Computed values

Calculations on a Si atom (in C5H16NSi2; bonded to N and 3 C) of reacted SiMe3(NHSiMe3) (split into C5H16NSi2 (on Pt) and CH3 (on Pt)) on bare (111)-oriented platinum surface (at a coverage of 0.94/nm²) with r2SCAN ΔSCF on r2SCAN+rVV10 geometries (remark: its lab check passed, but had no case like this; other products may be lower) yield a Si 2p3/2 BE (vs. EF, one-point calibration to experiment) of 100.46 eV.